crystal, symmetry, case, method, result
Sc2PdAu(110), P4/mmm, t_film = 9.4 Å, HISS, calculated band gap 0.00 eV
Ba2CuP2O8, -, "slab model of the (001) surface, thickness of about 13 Å, with substitution of the outermost O by Se", PBEsol+DMFT, largest lasting moment of a d shell in the paramagnet 0.905 μB; largest instantaneous moment of a d shell 0.968 μB